DFT results

The reaction [C4H9S]* + Ti(NMe2)4 → NMe2* + [C4H9S]Ti(NMe2)3 (Ti(NMe2)4 = tetrakis(dimethylamido)titanium) at a full inhibitor layer of butanethiol (bound by BuSH → C4H9S* + ½ H2; 5.7 per nm²), less one molecule per cell, on clean (0001) facet of Ru (1.57 nm² periodic slab, gas held at 10 Pa) was studied in transition-state theory on r2SCAN+rVV10 (remark: not checked against measurements; from a constrained structure, not a true saddle; the final products' energy is unknown; with estimated vibrations), where its log10(r_net / s⁻¹) per site at 150 °C, competing reactions neglected equals -46.1, its log10(r_net / s⁻¹) per site at 250 °C, competing reactions neglected equals -38.6 and its log10(r_net / s⁻¹) per site at 350 °C, competing reactions neglected equals -33.5. Within transition-state theory on ωB97M-V//r2SCAN+rVV10, the reaction Ru(chd)(CO)3 → Ru(chd)(CO)2* + CO (Ru(chd)(CO)3 = tricarbonyl(1,3-cyclohexadiene)ruthenium) at a full inhibitor layer of acetic acid (bound by AcOH + OH* → C2H3O2* + H2O; 3.4 per nm²), less one molecule per cell, on amorphous SiO2 surface with an OH density of 4.1 nm⁻² (1.45 nm² periodic slab, gas held at 10 Pa) (remark: not checked against measurements; one patch of a glass that a learned potential made; the slab has a lower form; with estimated vibrations) is found to have a log10(r_net / s⁻¹) per site at 150 °C, competing reactions neglected of -8.4, a log10(r_net / s⁻¹) per site at 250 °C, competing reactions neglected of -6.8 and a log10(r_net / s⁻¹) per site at 350 °C, competing reactions neglected of -5.6. Within transition-state theory on r2SCAN+rVV10, the reaction MoOCl4 → MoOCl3* + Cl* at a full inhibitor layer of ethanol (bound by EtOH → C2H5O* + ½ H2; 6.7 per nm²) on bare W(110) (1.48 nm² cell, gas at 10 Pa) (remark: not checked against measurements; each molecule is taken to wait as the bound ion; from a constrained structure, not a true saddle; includes a rearrangement of the surface; the adsorbed precursor is ionized, so this holds only at about one per cell; the top may be a constrained point on the way into the layer; with estimated vibrations) is found to have a log10(r_net / s⁻¹) per site at 250 °C, competing reactions neglected of -4.7, a log10(r_net / s⁻¹) per site at 400 °C, competing reactions neglected of -1.0 and a log10(r_net / s⁻¹) per site at 550 °C, competing reactions neglected of 1.2. The reaction [C5H14NSi]* + Mo(NMe2)4 → NMe2* + [C5H14NSi]Mo(NMe2)3* (Mo(NMe2)4 = tetrakis(dimethylamido)molybdenum) at a full inhibitor layer of (dimethylamino)trimethylsilane (bound by SiMe3(NMe2) → SiC5H14N* + ½ H2; 2.0 per nm²) on clean (110) facet of Mo (1.54 nm² periodic slab, gas held at 10 Pa) was studied in transition-state theory on rev-vdW-DF2//r2SCAN+rVV10 (remark: not checked against measurements; an unconfirmed saddle; the product can fall back, so it assumes a further step that takes 1 s; with estimated vibrations), where its log10(r_net / s⁻¹) per site at 150 °C, competing reactions neglected equals -23.7, its log10(r_net / s⁻¹) per site at 250 °C, competing reactions neglected equals -22.5 and its log10(r_net / s⁻¹) per site at 350 °C, competing reactions neglected equals -21.6. The reaction [C5H7O2]* + WCl5 → Cl* + [C5H7O2]WCl4 at a full inhibitor layer of acetylacetone (enol) (bound by Hacac + NH2* → C5H7O2* + NH3; 3.4 per nm²) on amorphous Si3N4 with 4.3 NH2 and 4.3 NH per nm² (1.16 nm² cell, gas at 10 Pa) was studied in transition-state theory on r2SCAN+rVV10 (remark: not checked against measurements; a higher saddle may lie on the way; from a constrained structure, not a true saddle; its edge-sharing tetrahedra may be unusually reactive; one patch of a glass that a learned potential made; the slab has a lower form; with estimated vibrations), where its log10(r_net / s⁻¹) per site at 250 °C, competing reactions neglected equals -27.9, its log10(r_net / s⁻¹) per site at 400 °C, competing reactions neglected equals -21.0 and its log10(r_net / s⁻¹) per site at 550 °C, competing reactions neglected equals -17.5. Within transition-state theory on r2SCAN+rVV10, the reaction C4H10O3P* → C4H10O2P* + O* at a full inhibitor layer of butylphosphonic acid (bound by BuPO3H2 → PC4H10O3* + ½ H2; 5.4 per nm²) on bare Cu(111) (1.48 nm² cell) (remark: this method missed its lab check on layers' densities and losses; faster ways of decomposing weren't searched; other bonds change too; the product can fall back, so it assumes a further step that takes 1 s; the products may lie far above their lowest places) is found to have a log10(r_net / s⁻¹) per site at 150 °C, competing reactions neglected of -24.3, a log10(r_net / s⁻¹) per site at 250 °C, competing reactions neglected of -19.6, a log10(r_net / s⁻¹) per site at 350 °C, competing reactions neglected of -16.5 and a log10(r_net / s⁻¹) per site at 450 °C, competing reactions neglected of -14.2. Within transition-state theory on rev-vdW-DF2//r2SCAN+rVV10, the reaction OH* + aniline → NHPh* + H2O on amorphous HfO2 with 6.7 OH per nm² (1.19 nm² cell, gas at 10 Pa) (remark: this method missed its lab check on sticking probabilities; one patch of a glass that a learned potential made) is found to have a log10(r_net / s⁻¹) per site at 150 °C, competing reactions neglected of -1.5, a log10(r_net / s⁻¹) per site at 250 °C, competing reactions neglected of -0.7, a log10(r_net / s⁻¹) per site at 350 °C, competing reactions neglected of -0.2 and a log10(r_net / s⁻¹) per site at 450 °C, competing reactions neglected of 0.1. The reaction O-H* + BuCN → O-(BuCN·H)* (BuCN = pentanenitrile) on amorphous Al2O3 surface with an OH density of 7.2 nm⁻² (1.11 nm² periodic slab, gas held at 10 Pa) was studied in transition-state theory on optB88-vdW//r2SCAN+rVV10 (remark: r2SCAN+rVV10 missed its lab check on sticking probabilities; a higher saddle may lie on the way; one patch of a glass that a learned potential made; the product can fall back, so it assumes a further step that takes 1 s; the slab has a lower form), where its log10(r_net / s⁻¹) per site at 150 °C, competing reactions neglected equals -7.4, its log10(r_net / s⁻¹) per site at 250 °C, competing reactions neglected equals -8.2, its log10(r_net / s⁻¹) per site at 350 °C, competing reactions neglected equals -9.2 and its log10(r_net / s⁻¹) per site at 450 °C, competing reactions neglected equals -9.9. Within transition-state theory on optB88-vdW//r2SCAN+rVV10, the reaction O-H* + Hf(NO3)4 → O-Hf(NO3)3* + HNO3 on H/O/TiN(111) with a full O layer on the next-layer N sites and an H:O ratio of 1:3, H sitting on O (0.93 nm² periodic slab, gas held at 10 Pa) (remark: r2SCAN+rVV10 missed its lab check on sticking probabilities; a lower path may exist; includes a rearrangement of the surface) is found to have a log10(r_net / s⁻¹) per site at 150 °C, competing reactions neglected of -2.6, a log10(r_net / s⁻¹) per site at 250 °C, competing reactions neglected of 0.5, a log10(r_net / s⁻¹) per site at 350 °C, competing reactions neglected of 2.1 and a log10(r_net / s⁻¹) per site at 450 °C, competing reactions neglected of 1.6.